Computed values

Task: estimate the r2SCAN on HSE06 geometries result for a nearest-neighbor Mg_Al–Y_Al pair in wurtzite AlN (charge +1, spin 1, about C1 symmetry, nucleus: Y with 5 N at 2.14 to 2.83 Å, part of the defect, 2.19 Å from the atom with the most spin) (remark: the isotropic part lacks core polarization).
Answer: isotropic ⁸⁹Y hyperfine coupling a -6.07 MHz and axial ⁸⁹Y hyperfine coupling b (A∥ = a + 2b) -7.10 MHz

Q: What does hybrid DFT (HSE06) give for phosphorus occupying an indium lattice site near the interface of Al₂O₃ on In-terminated InP(001) (0.9 Å into the InP from interface 1, the upper cation-terminated (001) face of InP against Al2O3, at a site bonded to 2 O + 2 P) (remark: one site in one model; a metastable level; includes a wider rearrangement of the stack; a charge may be bound only by the small cell; this method missed its lab check)?
A: The transition level above valence band of InP (+1/0) is 0.76 eV, the transition level below conduction band of InP (+1/0) is 0.56 eV, the transition level above valence band of amorphous Al2O3 (+1/0) is 2.48 eV and the transition level below conduction band of amorphous Al2O3 (+1/0) is 2.96 eV.

Task: estimate the PBEsol (partly with r2SCAN force constants) + T-matrix and Boltzmann transport result for C on N's site in beta-Si3N4 (space group P63/m) (2c (on the threefold axis) N site, charge +1, C relaxed off the site, no free-carrier scattering, 1e20 defects/cm³, averaged over directions) (remark: the same calculation in r2SCAN missed its lab check on dopants that give free carriers; the defect's scattering is probably a little low; this method makes the pure crystal's conductivity far too high; a defect's relative effect may be much too large).
Answer: reduction of the lattice thermal conductivity at 300 K 31 %

Q: What does r2SCAN+rVV10 give for the etch step (*O)SiF3 + H2O(g) + H2O(g) → *OH + H2O(g) + SiF3(OH)(g) (H2O breaking the last Si-O back bond, with a second H2O as the proton's relay; once the site has reacted with 2 HF) on single-silanol-terminated (101) surface of α-cristobalite SiO₂ with a hydroxyl density of 4.9 nm⁻² (1.63 nm² cell) (remark: not checked against measurements)?
A: The co-adsorption energy of both molecules before reaction (negative if bound) is -1.57 eV, the reaction energy (from the separated reactants to the separated products) is 0.17 eV, the reaction energy (from the separated reactants to the adsorbed products, before desorption) is -1.07 eV and the desorption energy of both gaseous products is 1.24 eV.

Q: What does TASK on r2SCAN geometries give for Ti-doped Zn₂SnO₄ (P₄₁₂₂) with 3.12% of the Zn sites substituted (7.7×10²⁰ cm⁻³) (periodic array of neutral dopants, site beside 6 O, at the undoped r2SCAN lattice, no spin-orbit coupling) (remark: not checked against measurements)?
A: The shift on doping of the lowest level into which the conduction band edge splits (majority spin) is -0.058 eV, the spectral weight of the lowest level into which the conduction band edge splits (majority spin) is 85 %, the shift on doping of the second-lowest level into which the conduction band edge splits (majority spin) is 0.114 eV and the spectral weight of the second-lowest level into which the conduction band edge splits (majority spin) is 13 %.

Task: estimate the rev-vdW-DF2//r2SCAN+rVV10 result for the ligand transfer F* + Si(CH3)4 → CH3* + SiF(CH3)3, which hands CH3 to a top Y atom (originally bonded to 3 O and 3 F) on fluorine-terminated bixbyite-type Y₂O₃(111) with a F surface density of 3.1 nm⁻² (1.94 nm² cell) (remark: not checked against measurements; the reagent may bind far more strongly at the surface's O).
Answer: adsorption energy before reaction (negative if bound) -0.38 eV

Task: estimate the G0W0@ωB97X-D3(BJ)//ωB97X-D3(BJ) result for gaseous Co(vtms)(CO)(NO) (name: carbonyl(nitrosyl)(vinyltrimethylsilane)cobalt) (remark: not checked against measurements; spin-contaminated).
Answer: binding energy of occupied level 19 (counted from the highest, with levels of like energy grouped) 14.7 eV, binding energy of occupied level 20 (counted from the highest, with levels of like energy grouped) 15.0 eV, binding energy of occupied level 21 (counted from the highest, with levels of like energy grouped) 15.3 eV, binding energy of occupied level 22 (counted from the highest, with levels of like energy grouped) 15.4 eV, binding energy of occupied level 23 (counted from the highest, with levels of like energy grouped) 15.4 eV and binding energy of occupied level 24 (counted from the highest, with levels of like energy grouped) 15.5 eV

Task: estimate the ωB97M-V/SMD//B3LYP-D4 result for aqueous etching of the Si–O linkage of the cluster Si(OH)₃-OC₂H₅, a model of deposited SiO₂, by HF (3 further explicit waters, etchant at 1 mol/L, associative path) (remark: this method missed its lab check).
Answer: electronic energy of the reactant complex relative to the separated reactants -39.6 kJ/mol, electronic energy of the first transition state relative to the separated reactants (Si-F forms) -3.6 kJ/mol, electronic energy of the first intermediate relative to the separated reactants (adduct) -28.6 kJ/mol, electronic energy of the second transition state relative to the separated reactants (2 H transfers) -23.5 kJ/mol, electronic energy of the second intermediate relative to the separated reactants (adduct) -54.6 kJ/mol and electronic energy of the third transition state relative to the separated reactants (Si-O breaks) -49.7 kJ/mol

Task: estimate the r2SCAN on HSE06 geometries result for Cr_Mg in rocksalt MgO (charge +2, spin 1, about C2h symmetry).
Answer: net spin on all the Cr atoms 1.96 electrons, net spin on all the Mg atoms 0.01 electrons and net spin on all the O atoms 0.03 electrons

Task: estimate the r2SCAN+rVV10 result for an MFM capacitor at V = 0 (film: Pca21 Hf₀.₅Zr₀.₅O₂ (001), both electrodes: MoN (0001) with N termination) (8 cation planes thick, ordered alloy, NiAs-type MoN strained to fit the film, abrupt single-domain model, polarization counted from cubic fluorite) (remark: the same calculation in HSE06 missed its lab check; the electrode is strained by up to 8.1%; an electrode reconstructed).
Answer: hole barrier (interface that the polarization points toward) 1.44 eV

Q: What does HSE06 on r2SCAN geometries give for an O atom (bonded to 3 In and 1 Ga; 3.11 Å from the defect) at interstitial H (charge -1; as H on metal; nearest metals In at 2.0 Å, In at 2.0 Å, Ga at 3.0 Å, Ga at 3.2 Å and In at 3.5 Å) in amorphous In-Ga-O with In:Ga = 2:1 (remark: such values missed their lab check; a learned potential made the glass; usually not the lowest form at this charge; includes a lasting rearrangement of the glass)?
A: The quadrupole coupling C_Q of ¹⁷O is 3.20 MHz.

Task: estimate the RPBE on r2SCAN geometries result for one impact of a neutral 25 eV Kr atom on (2×1)-O phase on Mo(110), with half a monolayer of O in threefold hollow sites (incident along the normal, aimed at a point 0.1 Å from the highest Mo atom, on a line that passes 1.77 Å from O 1.1 Å above the top and 1.78 Å from O 1.1 Å above the top, slab at 0 K) (remark: not checked against measurements; one trajectory, not a mean).
Answer: lasting energy change (of the relaxed slab and whatever left it, at rest, over the untouched slab and the free projectile) 0.37 eV

Q: What does r2SCAN on HSE06 geometries give for a nearest-neighbor Mg_Ti–V_O pair in rutile TiO₂ (charge +1, spin 1/2, about C1 symmetry, nucleus: Ti with 6 O at 1.87 to 2.10 Å, 4.54 Å from the atom with the most spin, mean of 2 alike) (remark: this charge is never the stable one)?
A: The quadrupole coupling eQVzz/h of ⁴⁷Ti is -19.1 MHz and the net spin on the atom (in its Voronoi cell) is 0.000 electrons.

Task: estimate the r2SCAN+rVV10 result for a freestanding (0001)-oriented α-Al₂O₃ (corundum structure, R3̄c) film 7 cation layers thick (indexed on a 4.8 × 4.8 × 13.0 Å cell, 2×2 cell, bare, doped with 1 La for Al per 78 Å² cell, dopants in the second cation layer) (remark: not checked against measurements).
Answer: mean change on doping in the bond vectors of cation layer 7 (counted from the face near the dopants) 0.00 Å

Task: estimate the PBEsol ΔSCF on r2SCAN+rVV10 geometries result for a surface Si atom (bonded to F and 3 Si, and to N of the adsorbate; 1.1 Å below the adsorbate-free surface's top heavy atom) beside intact adsorbed Ta(NMe2)5 on Si(100)-(2×1), with one F on each dimer atom (coverage 0.85 per nm²) (remark: its lab check passed, but had no case like this; at best metastable, as a reacted form is lower).
Answer: core-level Si 2p3/2 binding energy (from the vacuum level of the adsorbate-free surface, calibrated to one measured line) 106.78 eV and core-level Si 2p3/2 binding-energy shift (relative to the substrate's own line) 1.14 eV

Q: What does DD-PBE0 + transition-state theory with r2SCAN prefactors give for H interstitial in an amorphous In-Si mixed oxide (In:Si = 5:1 by moles of metal) (mean over samples) (remark: a learned potential made the glass; the activation energy is too high, to judge by measurements on In-Ga-Zn oxides)?
A: The log10 of the defect's diffusivity in cm²/s (at 100 °C, Fermi level at the conduction band minimum, with trapping at charge -1) is -19.3, the log10 of the defect's diffusivity in cm²/s (at 200 °C, Fermi level at the conduction band minimum, with trapping at charge -1) is -15.5, the log10 of the defect's diffusivity in cm²/s (at 300 °C, Fermi level at the conduction band minimum, with trapping at charge -1) is -13.0 and the log10 of the defect's diffusivity in cm²/s (at 400 °C, Fermi level at the conduction band minimum, with trapping at charge -1) is -11.3.